First-principles data

InGa4N5 (R3m), +1.5% biaxial strain in the (0001) plane by DFT (LDA) => lattice constant a 3.265 Å, lattice constant c 39.41 Å, density 6.349 g/cm³, mean distance to the nearest neighbour 1.945 Å, shortest distance from In to its first shell of neighbours 2.072 Å, longest distance from In to its first shell of neighbours 2.153 Å